r2SCAN+D3(BJ) predicts that C18H14O2S2 (space group P-1) (at 2 GPa) has a min. optical phonon freq. at Γ (imag. as negative) of 65.51 1/cm. PBEsol predicts that VCu₃ (space group #221) has a min. optical phonon freq. at Γ (imag. as negative) of 166.8 1/cm. MACE-MPA-0 (machine-learned potential) gives Ca2IrGaO6 (space group C2/m) a min. optical phonon freq. at Γ (imag. as negative) of 92.23 1/cm. PBEsol gives Mo₂Co₂Al (space group #71) a min. optical phonon freq. at Γ (imag. as negative) of 55.94 1/cm. PET-OMAD-S (machine-learned potential) gives Hg2ZnS3 (space group P-3m1) a min. optical phonon freq. at Γ (imag. as negative) of -101.0 1/cm. PBEsol predicts that CaYSe₂ (space group #194) has a min. optical phonon freq. at Γ (imag. as negative) of 56.30 1/cm. PET-OMat-S (machine-learned potential) predicts that Hf₄Mo (space group #166) has a min. optical phonon freq. at Γ (imag. as negative) of 68.67 1/cm. MACE-MPA-0 (machine-learned potential) predicts that Fe₃Ir (space group #71) has a min. optical phonon freq. at Γ (imag. as negative) of 108.9 1/cm. MACE-MPA-0 (machine-learned potential) predicts that GdBi₂O₄Cl (space group #123) (-2% biaxial strain in the (001) plane) has a min. optical phonon freq. at Γ (imag. as negative) of 57.68 1/cm. PBEsol gives V5CoSi2 (space group P-4m2) a min. optical phonon freq. at Γ (imag. as negative) of 197.2 1/cm. PBEsol predicts that Ba₃As₂S₈ (space group #164) has a min. optical phonon freq. at Γ (imag. as negative) of -57.17 1/cm, an absorption edge at α = 10 μm⁻¹ of 2.846 eV, a reflectivity at 589 nm of 23.26 %, an optical constant n at 589 nm of 2.846, a k at 589 nm of 0.204 and an optical constant n at 193 nm of 2.074. PBEsol gives KIn6 (space group Pm-3m) a min. optical phonon freq. at Γ (imag. as negative) of -39.04 1/cm. PET-OMat-S (machine-learned potential) gives SrCu4P3 (space group P4/mmm) a min. optical phonon freq. at Γ (imag. as negative) of 50.30 1/cm. PET-OMAD-S (machine-learned potential) gives Mo₂SnC (space group #160) a min. optical phonon freq. at Γ (imag. as negative) of 94.25 1/cm. PET-OMat-S (machine-learned potential) predicts that SrPdNiZn₅ (space group #44) has a min. optical phonon freq. at Γ (imag. as negative) of 44.46 1/cm. r²SCAN predicts that Rb₂FeSe₂O₆ (space group #166) has a min. optical phonon freq. at Γ (imag. as negative) of -576.1 1/cm. PBEsol predicts that BaAl₂Zr₂O₈ (space group #147) has a min. optical phonon freq. at Γ (imag. as negative) of 64.12 1/cm, an average ε∞ of 3.007, a long-wavelength refractive index n∞ averaged over polarisation directions of 1.734 and a ne − no of 0.014. r²SCAN gives Cd₃PtAu₂ (space group #123) a min. optical phonon freq. at Γ (imag. as negative) of 42.80 1/cm. r²SCAN predicts that LaHgGa₂Al₄ (space group #123) has a min. optical phonon freq. at Γ (imag. as negative) of 54.16 1/cm. MEAM (force field) gives MnFe2Co3 (space group C2/m) a min. optical phonon freq. at Γ (imag. as negative) of 85.13 1/cm. SevenNet-l3i5 (machine-learned potential) gives Zn₆Se₄TeS (space group #21) a min. optical phonon freq. at Γ (imag. as negative) of 58.02 1/cm. MACE-MPA-0 (machine-learned potential) gives AuBe5-type UNi₅ (+1% biaxial strain in the (001) plane) a min. optical phonon freq. at Γ (imag. as negative) of 58.87 1/cm. SevenNet-l3i5 (machine-learned potential) gives Rb₂LiHoF₆ (space group #225) a min. optical phonon freq. at Γ (imag. as negative) of 61.34 1/cm. PBEsol predicts that Y₄Hf₃ (space group #139) has a min. optical phonon freq. at Γ (imag. as negative) of 31.29 1/cm.